DFT results

NbSe₂Te₂W (P3m1, no. 156), neutral Se monovacancy (VSe) (next to 3 Nb), 24-atom cell, μ_i = μ_i(pure element)
functional: PBE
remark: doubtful: it includes the strain energy of another functional's geometry
formation enthalpy: 2.37 eV

Ga₂SeTe (R3m, no. 160)
functional: PBE+D3(BJ)
unit-cell edge length a: 3.938 Å
unit cell dimension c: 24.19 Å
density: 5.305 g/cm3
mean NN distance: 2.517 Å
Ga–neighbour distance averaged over the 4 closest atoms: 2.551 Å

Al₆GaO₁₂V (R3, no. 146)
functional: SCAN
calculated band gap: 1.16 eV

BF₄In (Pnma, no. 62), neutral F monovacancy (VF) (site 1 of 3), 24-atom cell, μ_i = μ_i(pure element)
functional: WC
formation enthalpy: 6.21 eV

hexagonal NbSi₂, (0001) face, 11.0 Å slab
functional: vdW-DF-C09
density of states N(E) averaged over approximately E_F ± 0.2 eV: 0.766 states/eV per atom

AsIn₆Sb₅ (P3m1, no. 156), neutral Sb antisite on the In site (SbIn) (site 6 of 6), supercell of 36 atoms
functional: PBEsol
remark: doubtful
net spin magnetic moment per cell: 0.445 μB
largest local magnetic moment (spin contribution): 0.044 μB

Cd4HgSe5 (Imm2)
functional: r²SCAN
formation energy per atom: -0.65 eV atom⁻¹

GeH, ultrathin sheet
functional: rSCAN
calculated maximum bandgap in the neighbourhood of the Fermi energy: 1.525 eV
calculated E_gap (HOMO-LUMO): 1.525 eV

GeMg₂N₄Si (Pc, no. 7)
functional: PBEsol
unit-cell edge length a: 5.085 Å
b lattice parameter: 5.386 Å
unit cell dimension c: 8.275 Å

Al₅GaSb₆ (P3m1, no. 156), substitutional Sn on the Al site (SnAl) (site 1 of 5), 1 of 15 replaced
functional: SCAN
calculated maximum bandgap in the neighbourhood of the Fermi energy: 0.622 eV
calculated E_gap (HOMO-LUMO): 0.000 eV

211 MAX phase AlCV₂, substitutional P on the C site (P_C), 1 of 8 replaced
functional: PET-MAD-S 1.6 (machine-learned potential)
substitution energy E_sub: 1.96 eV

NZr, (101̄0)-oriented film, thickness: approx. 11 Å
functional: PBEsol
unit-cell edge length a: 3.169 Å
b lattice parameter: 5.639 Å
mean NN distance: 2.237 Å
separation of the outermost nuclei along the surface normal: 9.448 Å